Computed values

crystal  symmetry  system  functional  lowest optical phonon frequency at Γ (imaginary shown as negative) [1/cm]
WS2  -  isolated sheet, +2% biaxial strain in its plane  DFT-PBE  280.3
YLuAl2O6  #164  -3.6% biaxial strain in the (0001) plane, other dimensions held  MACE-MPA-0 (machine-learned potential)  99.68
ScNbSi2  Pmn21  -2.4% biaxial strain in the (010) plane  PET-MAD-S 1.6 (machine-learned potential)  157.8
TiTaSi2  Pmmm  on the lattice of TiVSi2  DFT-PBE  71.06
NaThCuS3  #63  -  DFT-r2SCAN  48.67
InBeN  #64  -  DFT-PBEsol  48.69
Be  P63/mmc  +0.8% biaxial strain in the (0001) plane  PET-OMAD-S (machine-learned potential)  464.8
HfPtS2Se2  #6  +1.5% shear strain between [010] and [100]  PBE+D3(BJ)  75.17
Fe14CoNi  Cmmm  -  SevenNet-0 (machine-learned potential)  57.40
Na3MgYSe4  #215  -  PET-OMat-S (machine-learned potential)  29.63
ordered In0.5Al0.5P  #156  +1% biaxial strain in the (0001) plane  DFT-PBE  47.78
ordered Hf0.5Zr0.5O2  #115  -1% uniaxial strain along [001]  PET-OMAD-S (machine-learned potential)  105.6
wurtzite CdS  #186  +0.75% biaxial strain in the (0001) plane  DFT-PBE  43.74
GaS  -  isolated sheet, +1% uniaxial strain in its plane, at right angles to a shortest lattice vector  PBE+D3(BJ)  70.17
PbHf2SiO8  #6  -  PET-OMat-S (machine-learned potential)  -189.8
GaScO3  #140  -  DFT-PBE  -364.4